When NaSrSb [P-62m] is calculated with PET-MAD-S 1.6 (machine-learned potential), the single-crystal elastic constant C44 is 25.68 GPa, the Poisson's ratio from the Hill-averaged bulk and shear moduli is 0.197, the longitudinal acoustic velocity (polycrystalline average) is 3.847 km/s, the polycrystalline transverse sound velocity is 2.364 km/s and the Debye temperature from elastic constants is 245.4 K. When Al2GaP2N [No. 8] is calculated with PET-OMat-S (machine-learned potential), the volume is 17 Å3/atom. When InSn [P4/mmm] is calculated with PBE+D3(BJ) (remark: doubtful: the cell and its end members may not have kept one structure), the ΔH_mix from the I4/mmm end members In and Sn is -0.011 meV per atom. We ran PET-OMat-S (machine-learned potential) on alpha-B [R-3m] (-2% biaxial strain in the (0001) plane) and found that its energy difference ΔE with respect to the unstrained lattice is 10.11 meV per atom and its average in-plane stress (tensile positive) is -11.59 GPa. When AuScGe [No. 186] (at a pressure of 10 GPa) is calculated with WC, the calculated band gap E_g is 0.0 eV. When cubic lutetium dihydride (at a pressure of 2 GPa) is calculated with DFT (PBEsol), the DOS near E_F (about ±0.2 eV) is 0.189 states/eV per atom, the average electron speed at the Fermi level is 7.253 10⁵ m/s, the Drude plasma energy ħω_p averaged over directions is 5.184 eV and the direction-averaged resistivity scaling figure of merit (ρ_0λ) is 13.56 10⁻¹⁶ Ω m². We ran DFT (PBE) on AgCuIn2 [P3m1] and found that its calculated band gap E_g is 0.0 eV. When CdZn3O4 [Cm] is calculated with DFT (PBEsol), the Debye temperature from elastic constants is 322.5 K.